Computed values

rev-vdW-DF2 predicts that the Langmuir–Hinshelwood step cyclo[CCH(O)CHCHCHCH](a) + O(a) → cyclo[CCCH(O)CHCHCH](a) + OH(a) over Ru(101̄1) (remark: this method missed its lab check) has an activation barrier from the separately adsorbed reactants of 1.55 eV.